DFT results

## monoclinic Zr2Ti2C3 in C2/m, (001)-oriented surface, 5.3 Å thin film
WC results
remark: doubtful: it includes the strain energy of another functional's geometry
E_surf: 2.34 J/m²

## tetragonal Nb3Ru4Al in P4/mmm, neutral missing Nb atom (VNb) (14-fold site), 32-site supercell
r2SCAN results
average outward displacement of the defect's nearest neighbors: -0.103 angstrom
largest atomic shift in the host crystal: 0.218 angstrom

## tetragonal Mg4ZrAg5 in P4/mmm, (110)-oriented surface, 9.0 Å thin film
r2SCAN results
remark: doubtful
D(E) averaged from about 0.2 eV below to about 0.2 eV above EF: 0.572 states/eV per atom

## tetragonal Ti2Ga3 in P4/m, (110)-oriented surface, 13.2 Å thin film
r2SCAN+SOC results
remark: doubtful: it includes the strain energy of another functional's geometry
E_surf: 2.11 J/m²

## hexagonal EuAuAs in P6_3/mmc, (11-20)-oriented surface, 6.6 Å thin film
HISS results
remark: doubtful: it includes the strain energy of another functional's geometry
E_surf: 0.95 J/m²

## tetragonal BaSr4Zn in P4/mmm, (101)-oriented surface, 11.6 Å thin film
HISS results
vacuum work function: 2.51 eV

## HfZr2Se3Te3 in P3m1, Bi substituting for Te (site 3 of 3), 1 in 12
PET-OMat-S (machine-learned potential) results
remark: doubtful: it includes the strain energy of another functional's geometry
substitutional energy: 1.45 eV

## monoclinic Al2Te3 (aluminium telluride) in Cc, (010)-oriented surface, 6.3 Å thin film
LAK results
computed energy gap: 1.43 eV
measured: bulk Al2Te3 (phase not stated): band gap = 2.5 eV